Calculated properties

Formula & System & Theory & Defect formation energy (DFE) with EF at the center of the band gap, under defect-favoring growth conditions [eV] & Formation energy of the defect on its preferred site (Fermi level at midgap, most favourable chemical potentials) [eV] \\
\hline
4H-SiC & Cr_Si & the study of a defect (r²SCAN, against HSE06's band edges) & 1.84 & 1.81 \\